1. monoclinic HfO2 (P21/c), S on O's site next to Ti on Hf's site, charge -1, spin 1/2, on the O site with 3 Hf at a mean 2.08 Å, about C1 symmetry, nucleus: O with 1 Ti at 2.02 Å and 3 Hf at 2.10 to 2.20 Å, 2.02 Å from the atom with the most spin: HSE06 ¹⁷O A_iso 2.26 MHz, anisotropic ¹⁷O hyperfine coupling constant b (A∥ = a + 2b) -2.67 MHz, spin density integrated over the atom's Voronoi cell 0.023 electrons, p contribution to the site's PAW-sphere spin magnetisation 0.005 electrons
2. β-Ga₂O₃, complex of Ga-site Be and Ga-site Ti, charge +1, spin 1/2, on the Ga site with 4 O at a mean 1.84 Å and the Ga site with 6 O at a mean 2.00 Å, about Cs symmetry, nucleus: O with 1 Be at 1.92 Å and 2 Ga at 2.10 Å, with the most spin: r2SCAN on HSE06 geometries (remark: in a test radical the isotropic part was over 25% off the all-electron value) ¹⁷O A_iso -102 MHz, anisotropic ¹⁷O hyperfine coupling constant b (A∥ = a + 2b) -123 MHz
3. theta-Al₂O₃, complex of O-site F and Al-site Mg, charge -1, spin 1/2, on the O site with 3 Al at a mean 1.83 Å and the Al site with 6 O at a mean 1.93 Å, about C1 symmetry, nucleus: O with 2 Al at 1.74 to 1.79 Å and 1 Mg at 1.99 Å, 3.46 Å from the atom with the most spin: DD-PBE0 on HSE06 geometries (remark: this charge is never the stable one) ¹⁷O A_iso -77.1 MHz, anisotropic ¹⁷O hyperfine coupling constant b (A∥ = a + 2b) -5.81 MHz, eQV_zz/h at the ¹⁷O nucleus -2.07 MHz, spin density integrated over the atom's Voronoi cell 0.056 electrons
4. zircon-type HfSiO₄, complex of O-site F and H at an interstitial site, charge +1, spin 1/2, about C1 symmetry, nucleus: O with 1 Si at 1.64 Å, 1 H at 1.82 Å and 2 Hf at 2.14 to 2.29 Å, 1.82 Å from the atom with the most spin: DD-PBE0 on HSE06 geometries (remark: this charge is never the stable one) ¹⁷O A_iso -58.7 MHz, anisotropic ¹⁷O hyperfine coupling constant b (A∥ = a + 2b) -20.7 MHz, eQV_zz/h at the ¹⁷O nucleus -2.46 MHz, spin density integrated over the atom's Voronoi cell 0.117 electrons
5. α-quartz SiO₂, complex of O-site S and Si-site Sn, charge +1, spin 1/2, about C1 symmetry, nucleus: O with 2 Si at 1.62 Å, 3.3 Å from the atom with the most spin: DD-PBE0 on HSE06 geometries ¹⁷O A_iso -6.15 MHz, anisotropic ¹⁷O hyperfine coupling constant b (A∥ = a + 2b) -1.79 MHz, eQV_zz/h at the ¹⁷O nucleus -5.30 MHz, spin density integrated over the atom's Voronoi cell 0.013 electrons
6. bixbyite In₂O₃, In-site Ag, charge -1, spin 1/2, on the In site with 6 O at a mean 2.19 Å, about C2 symmetry, nucleus: O with 1 Ag at 2.12 Å and 3 In at 2.15 to 2.20 Å, 2.12 Å from the atom with the most spin, mean of 2 alike: r2SCAN on HSE06 geometries (remark: in a test radical the isotropic part was over 25% off the all-electron value) ¹⁷O A_iso -64.0 MHz, anisotropic ¹⁷O hyperfine coupling constant b (A∥ = a + 2b) -23.3 MHz
7. HfZrO₄ (No. 7), complex of Hf-site La and Hf-site Y, polar orthorhombic phase, Hf and Zr in alternate (001) planes, charge -1, spin 1/2, about C1 symmetry, nucleus: O with 1 Zr at 2.07 Å, 1 O at 2.13 Å, 1 Y at 2.22 Å and 1 La at 2.29 Å, with the most spin: PBEsol on HSE06 geometries (remark: this charge is never the stable one) ¹⁷O A_iso -36.6 MHz, anisotropic ¹⁷O hyperfine coupling constant b (A∥ = a + 2b) -70.8 MHz, eQV_zz/h at the ¹⁷O nucleus -7.24 MHz, spin density integrated over the atom's Voronoi cell 0.448 electrons
8. monoclinic ZrO₂ (No. 14), complex of Zr-site Ca and a missing O atom, charge -1, spin 1/2, on the O site with 3 Zr at a mean 2.09 Å, about C1 symmetry, nucleus: O with 4 Zr at 2.10 to 2.27 Å, 4.97 Å from the atom with the most spin: DD-PBE0 on HSE06 geometries ¹⁷O A_iso -6.62 MHz, anisotropic ¹⁷O hyperfine coupling constant b (A∥ = a + 2b) -1.32 MHz, eQV_zz/h at the ¹⁷O nucleus -0.75 MHz, spin density integrated over the atom's Voronoi cell 0.010 electrons